First-principles data

PBEsol on HSE06 geometries run on baddeleyite-type HfO2, In_Hf–N_O center, charge +3, spin 1/2, on the O site with 3 Hf at a mean 2.08 Å, about C1 symmetry, nucleus: Hf with 6 O at 2.06 to 2.16 Å and 1 N at 2.43 Å, 2.43 Å from the atom with the most spin (remark: the isotropic part lacks core polarization) finished: ¹⁷⁷Hf Fermi contact hyperfine interaction = -6.75 MHz, ¹⁷⁷Hf dipolar HFC A_dip (A∥ = A_iso + 2A_dip) = -0.62 MHz
HSE06 run on ordered Hf0.5Zr0.5O2 in Pc, F_O–Ta_Hf center, polar orthorhombic phase, Hf and Zr in alternate (001) planes, charge -1, spin 1/2, on the O site with 2 Hf and 2 Zr at a mean 2.19 Å, about C1 symmetry, nucleus: Hf with 7 O at 2.09 to 2.29 Å, 3.32 Å from the atom with the most spin (remark: hardly checked against measurements for such a metal; this charge is never the stable one; the isotropic part lacks core polarization) finished: ¹⁷⁷Hf Fermi contact hyperfine interaction = -8.32 MHz, ¹⁷⁷Hf dipolar HFC A_dip (A∥ = A_iso + 2A_dip) = 1.67 MHz